Within one-shot HSE06 on r2SCAN+rVV10 orbitals and geometries, an unsupported 5-cation-layer (111) slab cleaved from ferroelectric o-ZrO$_{2}$ (Pca21) (polar c axis, coverage of 1 H$_{2}$O per 46 Å² on each face) (remark: not checked against measurements; includes the effect of the field from its faces' net charge; it may have no barrier to the lower form; only metastable) is found to have a slab energy in excess of the bulk crystal and free H$_{2}$O at 0 K, divided by the total area of both surfaces of 0.749 J/m² and a total energy referenced to the bulk monoclinic (P21/c) crystal and isolated H$_{2}$O molecules at T = 0 K of 276.3 meV per cation.